Simulation summary

- ZnCa$_{2}$N$_{2}$ (space group I4/mmm): HSE06 with spin-orbit coupling density-of-states mass of the n side's electrons 4.25 mₑ, calculated excess of its least direct gap over that gap 0.32 eV
- wurtzite beryllium oxide: HSE06 with spin-orbit coupling density-of-states mass of the n side's electrons 0.59 mₑ, calculated excess of its least direct gap over that gap 0.00 eV
- InMg$_{2}$CuS$_{4}$ (space group I-42m): HSE06 with spin-orbit coupling density-of-states mass of the n side's electrons 0.27 mₑ, calculated excess of its least direct gap over that gap 0.00 eV
- AlSiP (space group R3m): HSE06 with spin-orbit coupling density-of-states mass of the n side's electrons 1.63 mₑ, calculated excess of its least direct gap over that gap 0.84 eV
- In$_{2}$CuLiSe$_{4}$ (space group I-4): HSE06 with spin-orbit coupling density-of-states mass of the n side's electrons 0.20 mₑ, calculated excess of its least direct gap over that gap 0.00 eV
- K2SnO2 (space group P-1): HSE06 with spin-orbit coupling density-of-states mass of the n side's electrons 0.92 mₑ, calculated excess of its least direct gap over that gap 0.00 eV
- LiSi$_{2}$P$_{3}$ (space group Cc): HSE06 with spin-orbit coupling density-of-states mass of the n side's electrons 0.42 mₑ, calculated excess of its least direct gap over that gap 0.08 eV
- wurtzite-derived Mg$_{2}$SbN$_{3}$: HSE06 with spin-orbit coupling density-of-states mass of the n side's electrons 0.26 mₑ, calculated excess of its least direct gap over that gap 0.00 eV